First-principles data

We ran RPBE//rev-vdW-DF2 on SiCl* dissociation to Cl* and Si* on the Ru(0001) surface and found that its activation barrier from the adsorbed reactant is 0.75 eV.